MS-PBEl predicts that As substituting for C (site 1 of 3) in SnSi5C3Ge3 in Pmm2 (1 in 12) (remark: doubtful: it includes the strain energy of another functional's geometry) has a substitution energy of -0.51 eV.